Simulation summary

GGA-PBEsol predicts that rhombohedral Ta2W3Ge [#166] has an elastic tensor component C33 of 450.6 GPa, an elastic tensor component C44 of 98.34 GPa, a directionally averaged bare plasma frequency of 3.049 eV, an ab-plane unscreened plasma frequency of 2.925 eV, a Drude plasma energy ħω_p along the c axis of 3.282 eV and a direction-averaged ρλ of 28.55 10⁻¹⁶ Ω m².

GGA-PBEsol predicts that orthorhombic In3AlP2As2 [#38] (+1.5% uniaxial deformation along [001]) has a mean atomic volume of 25.5 Å³ per atom.

GW (G₀W₀@r2SCAN) predicts that tetragonal Cd2SSe [#122] has a computed bandgap of 1.83 eV.

GGA-PBEsol predicts that anti-ThCr2Si2-type La2BiO2 has a mean atomic volume of 22.8 Å³ per atom.

r2SCAN meta-GGA predicts that trigonal Ga2Al4P3Sb3 [#156] (same cell size and shape as Ga2Al4P3As3) (remark: doubtful: the gap is so narrow that the bands may be crossed or inverted) has a computed bandgap of 0.13 eV.

HSE06 hybrid DFT gives hexagonal NaIF2 [#194] a lowest zone-center optical phonon frequency (negative if imaginary) of -51.41 cm⁻¹.

r2SCAN meta-GGA predicts that SrAu2Zn [R-3m] (on the lattice of SrRh2Zn) has a mean distance to the closest neighbouring atom of 2.776 Å and a mean distance between the gold site and the 7 closest atoms of 2.815 Å.

GGA-PBEsol gives Sb3AlN3P [P3m1] (on the lattice of In3AlN3P) an average DOS within approximately ±0.2 eV of the Fermi level of 0.387 states/eV per atom.

GGA-PBEsol gives tetragonal Cs4TlI4Cl [#79] (remark: doubtful) a directional harmonic mean hole mass ⟨1/mh*⟩⁻¹ of 4.716 m_0.

r2SCAN meta-GGA gives tetragonal ZrIn2Ga [#139] an enthalpy of formation of -0.40 eV/atom.

mBJ gives hexagonal CaAlAsO [#186] a directional harmonic mean hole mass ⟨1/mh*⟩⁻¹ of 0.402 m_0.

r2SCAN meta-GGA predicts that tetragonal Sr2CoAuP [#123] has an average DOS within approximately ±0.2 eV of the Fermi level of 0.468 states/eV per atom.

r2SCAN meta-GGA gives rhombohedral ZnGa [#166] a bulk resistivity × MFP, basal plane of 6.175 10⁻¹⁶ Ω m² and a ρ0 × λ (∥ c) of 11.18 10⁻¹⁶ Ω m².

r2SCAN meta-GGA predicts that orthorhombic HfCoZn [#63] (-0.75% uniaxial deformation along [100]) has a distance from Zn to its farthest first-shell neighbor of 2.519 Å and a strain averaged over the two transverse directions of 0.278 %.

DFT-LDA gives monoclinic In3GaTe2SeS [#8] a directional harmonic mean hole mass ⟨1/mh*⟩⁻¹ of 0.158 m_0.

HSE06 hybrid DFT gives tetragonal V3Mn [#123] (remark: without LO-TO splitting) a highest-frequency Γ mode without LO–TO splitting of 345 cm⁻¹.

rev-vdW-DF2 predicts that LaZrSi [P4/nmm] has an average DOS within approximately ±0.2 eV of the Fermi level of 1.312 states/eV per atom.

GGA-PBEsol predicts that monoclinic Sn2SiN4 [#11] has a K0 of 152 GPa.

LAK gives cubic Al4PN3 [#215] a mean atomic volume of 12.7 Å³ per atom.

optB88-vdW gives Mg2Zn4S2TeSe3 [C2] a directional harmonic mean hole mass ⟨1/mh*⟩⁻¹ of 0.354 m_0.

HSE06 hybrid DFT predicts that Zn2STe [P3m1] (-1.5% uniaxial strain along [0001]) has a computed lowest direct bandgap of 1.277 eV.

GGA-PBEsol predicts that LaNiCuGa [R3m] has a direction-averaged ρλ of 12.45 10⁻¹⁶ Ω m², a bulk resistivity × MFP, basal plane of 9.973 10⁻¹⁶ Ω m², a ρ0 × λ (∥ c) of 24.69 10⁻¹⁶ Ω m², a Poisson's ratio (Voigt–Reuss–Hill average) of 0.329, a longitudinal acoustic velocity (polycrystalline average) of 4.221 km s⁻¹ and a polycrystalline shear wave velocity of 2.131 km s⁻¹.

SCAN gives trigonal Ta5ZrCN2 [#156] a mean atomic volume of 13.7 Å³ per atom.

HSE06 hybrid DFT predicts that trigonal SnBi4S7 [#164] (+1.2% uniaxial deformation along [11-20]) has a computed lowest direct bandgap of 1.132 eV.